First-principles data

According to r²SCAN, of the electrons alone, at long wavelengths, GeBrCl [Pnma] has a birefringence of 0.280 and a refractive index of 2.156.
At the r²SCAN, of the electrons alone, at long wavelengths level, LiGeSbTe3 [R3m] shows a birefringence of 1.896 and a refractive index of 4.610.